Calculated properties

[RPBE//rev-vdW-DF2] reaction Al(C₂H₅)₃* → Al(C₂H₅)₂* + C₂H₅* on Al-terminated Al₃Ta(110) whose surface already holds 2.9 N(CH₃)₂ per nm², cell cross-section 1.4 nm^2 (remark: the layer rearranges into a higher form than its reference, and a lower one may exist; any barrier to entering the layer is left out): transition-state energy referenced to the vapour-phase reactant = 1.63 eV
[r2SCAN+rVV10//rev-vdW-DF2] reaction Si2Cl6* → 2 SiCl3* on Si-terminated tetragonal MoSi2(112) precovered with 3.2 PF3 per nm², cell cross-section 1.24 nm^2 (remark: the same calculation in rev-vdW-DF2 missed its lab check on clean surfaces' barriers; a lower path may have been missed; only an estimate, as no saddle converged): transition-state energy referenced to the vapour-phase reactant = -0.14 eV
[r2SCAN+rVV10//rev-vdW-DF2] CH₃CH₂OH* → CH₃CH₂O* + H* on Mo(110) precovered with 3.6 PF₃/nm², cell cross-section 1.12 nm^2 (remark: the same calculation in rev-vdW-DF2 missed its lab check on clean surfaces' barriers; any barrier to entering the layer is left out): transition-state energy referenced to the vapour-phase reactant = -1.03 eV
[rev-vdW-DF2] dissociation of adsorbed H₂ into 2 adsorbed H on Ru(101̄5) precovered with 1.8 2,4-dimethylpentadienyl per nm², 1.69 nm² cell, dmpd: 2,4-dimethylpentadienyl (remark: this method missed its lab check on clean surfaces' barriers; any barrier to entering the layer is left out): transition-state energy referenced to the vapour-phase reactant = -0.54 eV
[r2SCAN+rVV10//rev-vdW-DF2] reaction Rh(acac)3* → Rh(acac)2* + acac* on Rh(111) predosed with 3.8 CO per nm², 1.57 nm² cell, acac: acetylacetonate (remark: the same calculation in rev-vdW-DF2 missed its lab check on clean surfaces' barriers; the energy of spin polarization is rev-vdW-DF2's; any barrier to entering the layer is left out; DFT didn't follow the whole path; the slab's lower magnetic state isn't used): transition-state energy referenced to the vapour-phase reactant = -2.54 eV
[r2SCAN+rVV10//rev-vdW-DF2] the reaction Cu(P(CH3)3)(acac)* → Cu(P(CH3)3)* + acac* on Al-terminated θ-CuAl2(001) precovered with 5.5 CH3 per nm², 1.83 nm² cell, acac: acetylacetonate (remark: the same calculation in rev-vdW-DF2 missed its lab check on clean surfaces' barriers; the surface itself rearranges; the layer rearranges into a higher form than its reference, and a lower one may exist; only an estimate, as no saddle converged): transition-state energy referenced to the vapour-phase reactant = -3.08 eV
[r2SCAN+rVV10//rev-vdW-DF2] reaction O2* → 2 O* on Si-terminated Mo3Si(110) precovered with 17.0 O per nm², cell cross-section 1.35 nm^2 (remark: the same calculation in rev-vdW-DF2 missed its lab check on clean surfaces' barriers; the layer has a lower arrangement that the search missed; the surface itself rearranges; counts from the reactant's rearranged layer; the search may have missed a lower arrangement of the layer; may include a further rebuilding of the surface; any barrier to entering the layer is left out): transition-state energy referenced to the vapour-phase reactant = -2.72 eV
[RPBE//rev-vdW-DF2] reaction SiH₃N(CH₃)₂* → N(CH₃)₂* + SiH₃* on the Co/Si termination of CoSi(100) precovered by PF₃ at 4.3 per nm², cell cross-section 1.17 nm^2 (remark: only an estimate, as no saddle converged): transition-state energy referenced to the vapour-phase reactant = 3.22 eV, coverage-induced shift of the transition-state energy from its clean-surface value, both relative to the gas phase = 2.98 eV
[RPBE//rev-vdW-DF2] elementary step *SiCl₃F → *SiCl₂F + *Cl on the Si/Ti-terminated (131) facet of TiSi₂ (C54 structure, a < b < c): transition-state energy referenced to the vapour-phase reactant = 0.49 eV
[r2SCAN+rVV10//rev-vdW-DF2] the reaction HCN* → CH* + N* on Si-terminated NbSi2(10-12) precovered with 3.9 Cl per nm², 1.53 nm² cell (remark: the same calculation in rev-vdW-DF2 missed its lab check on clean surfaces' barriers; the barrier may be far too high, as the path may not begin at the reactant's lowest pose; any barrier to entering the layer is left out): transition-state energy referenced to the vapour-phase reactant = -1.00 eV
[RPBE//rev-vdW-DF2] reaction Ir(acac)3* → Ir(acac)2* + acac* on Ir(111) predosed with 3.7 CO per nm², 1.61 nm² cell, acac: acetylacetonate (remark: any barrier to entering the layer is left out; DFT didn't follow the whole path): transition-state energy referenced to the vapour-phase reactant = 4.30 eV
[optB88-vdW//rev-vdW-DF2] reaction Al(Cp)* → Al* + (Cp)* on Al/Ru-terminated RuAl(110) (remark: the same calculation in rev-vdW-DF2 missed its lab check): transition-state energy referenced to the vapour-phase reactant = -2.52 eV
[rev-vdW-DF2] reaction HCl* → Cl* + H* on Ru/Si-terminated CsCl-type RuSi(110) precovered with 3.1 Cl per nm², cell cross-section 0.97 nm^2 (remark: this method missed its lab check on clean surfaces' barriers; any barrier to entering the layer is left out): transition-state energy referenced to the vapour-phase reactant = -0.19 eV
[RPBE//rev-vdW-DF2] the reaction SiCl3OCH3* → SiCl2OCH3* + Cl* on Si-terminated ZrSi2(021) (axes c < a < b) (remark: the saddle is mainly another motion than the bond's breaking): transition-state energy referenced to the vapour-phase reactant = 0.96 eV
[RPBE//rev-vdW-DF2] reaction ScCp3* → ScCp2* + (Cp)* on Al/Sc-terminated Al3Sc(111) precovered with 6.9 CH3 per nm², cell cross-section 2.03 nm^2 (remark: the surface itself rearranges; the layer rearranges into a higher form than its reference, and a lower one may exist; any barrier to entering the layer is left out; only an estimate, as no saddle converged): transition-state energy referenced to the vapour-phase reactant = 1.78 eV
[rev-vdW-DF2] Al(CH₃)₂Cl* ⟶ Al(CH₃)Cl* + CH₃* on Al/Ir-terminated IrAl(110) with an F areal density of 9.8 atoms per nm², cell cross-section 1.02 nm^2 (remark: this method missed its lab check on clean surfaces' barriers; the layer has a lower arrangement that the search missed; the barrier may be too high, as the path starts above the reactants' lowest state; the saddle has no imaginary mode on a rigid slab; the surface itself rearranges; the layer rearranges into a higher form than its reference, and a lower one may exist; the search may have missed a lower arrangement of the layer; may include a further rebuilding of the surface; an earlier saddle may be higher; further bonds break past the saddle): transition-state energy referenced to the vapour-phase reactant = -2.05 eV